First-principles data

DD-PBE0 on HSE06 geometries run on monoclinic zirconia (space group P21/c, monoclinic), silicon replacing zirconium, charge -1, spin 1/2, about C1 symmetry, nucleus: Zr with 7 O at 2.04 to 2.28 Å, 3.46 Å from the atom with the most spin (remark: the isotropic part lacks core polarization) finished: anisotropic component (A∥ − A_iso)/2 of the ⁹¹Zr hyperfine tensor = -1.20 MHz